{"compound": "ReRuOs", "space_group": "Ama2", "system": "(010) surface", "method": "r2SCAN meta-GGA", "electron work function [eV]": 4.78}